First-principles data

Compound, Functional, Remark, Result
tetragonal Ti5Te4(110) contact to t-HfO2(001), r2SCAN+rVV10 with HSE06 band edges, this method failed a lab check: a barrier's change between two metals on one substrate, electron injection barrier 1.37 eV; hole injection barrier 4.94 eV
face-centered cubic Rh(111) contact to monoclinic Lu2SiO5(11-1), r2SCAN+rVV10 with HSE06 band edges, this method failed a lab check: a barrier's change between two metals on one substrate, electron injection barrier 2.92 eV; hole injection barrier 3.60 eV
a-Ca0.6Si0.4O1.4 on top of Si, r2SCAN with hybrid band edges, a learned potential made the glass; this method failed its lab check, conduction band lineup (Ca0.6Si0.4O1.4 measured from Si) 1.886 eV; valence band lineup (Si measured from Ca0.6Si0.4O1.4) 3.772 eV
face-centered cubic Pt(100) contact to triclinic Nb2Se9(001), r2SCAN+rVV10 with HSE06 band edges, this method failed a lab check: a barrier's change between two metals on one substrate, electron injection barrier 0.36 eV; hole injection barrier 1.13 eV
P63/mcm Zr5Ge3(10-10) on P-4m2 InGaSb2(100) [zincblende (110)], r2SCAN+rVV10 with HSE06 band edges, this method failed a lab check: a barrier's change between two metals on one substrate, electron injection barrier 0.02 eV; hole injection barrier 0.09 eV
Mo2N contact on GaP(001), r2SCAN with HSE06 band edges, this method failed its lab check, electron injection barrier 1.28 eV; hole injection barrier 0.95 eV
ZrIr3 contact on 3C-SiC(001), r2SCAN with HSE06 band edges, this method failed its lab check, electron injection barrier 0.52 eV; hole injection barrier 1.70 eV
a-Zr0.8Mg0.2O1.8 on top of GaN, r2SCAN with hybrid band edges, a learned potential made the glass; this method failed a lab check: barrier for electrons, conduction band lineup (Zr0.8Mg0.2O1.8 measured from GaN) 1.621 eV